r2SCAN with semicore states predicts that an O atom (bonded to 3 Ga at 1.82 to 1.91 Å) in amorphous In-Ga-Zn oxide (In:Ga:Zn = 1:3:2) (defect-free, quenched sample 8) (remark: such values missed their lab check; a learned potential made the glass) has an oxygen-17 quadrupolar coupling C_Q of 5.55 MHz.